formula & case & method & remark & mean length of the stretching bonds [Å] \\
\hline
(101)-oriented alpha-cristobalite SiO$_2$ with 4.9 Q3 Si-OH surface sites per nm² & band of the O-H stretch of hydrogen-bonded OH bonded to Si (the highest in wavenumber of 3 such; one mode per cell) at the reacting site after the step O-SiMe3* + Sn(NMe2)4 → O-Sn(NMe2)3* + SiMe3(NMe2) (earlier: SiMe3(NMe2) binds at O-H and loses NMe2 as HNMe2), 1.6 nm² cell & PBEsol & the product may have lower forms & 0.994 \\